Computed values

The etch step (*Si)GeBr3 + HCl(g) → *SiH + GeBr3Cl(g) (HCl breaking the last Ge-Si back bond) on hydrogen-terminated silicon (111) with one Si-H bond per top-layer atom (1.15 nm² cell) was studied in HSE06-D3(BJ)//r2SCAN+rVV10 with a ωB97M-V cluster correction (remark: not checked against measurements), where its E_ads = E(surface + reactant) − E(surface) − E(reactant) equals -0.24 eV, its ΣE(isolated products) − ΣE(isolated reactants) equals 0.37 eV, its energy of reaction from infinitely separated reactants to surface-bound products prior to desorption equals 0.06 eV and its desorption energy of the gas-phase product equals 0.31 eV. The etch step (*O)3Zr(OH) + HCl(g) → (*O)3ZrCl + H2O(g) (HCl replacing OH; Zr in place of the reacting Si atom) on α-cristobalite SiO2(101) with 4.9 single silanols per nm² (1.63 nm² cell) was studied in HSE06-D3(BJ)//r2SCAN+rVV10 (remark: not checked against measurements; a lower adsorbed state, with the proton already passed, may exist), where its E_ads = E(surface + reactant) − E(surface) − E(reactant) equals -0.45 eV.